- Si3Ge2Sn in Cm: RPBE (remark: doubtful: it includes the strain energy of another functional's geometry) ΔE_f 0.12 eV per atom
- GeSi2N4 in P21/m, (010) surface, 5.9 Å film: CHGNet 0.3.0 (machine-learned potential) surface energy σ 1.85 J m-2